Formula & Symmetry & Method & Bulk modulus B [GPa] \\
\hline
tetragonal CuFe$_2$O$_2$F$_4$ & P4$_2$nm, No. 102 & r2SCAN+U & 142 \\
rhombohedral Bi$_3$InO$_6$ & R-3, No. 148 & r2SCAN meta-GGA & 69 \\
cubic TiV$_6$Ga & F4$_1$32, No. 210 & r2SCAN meta-GGA & 109 \\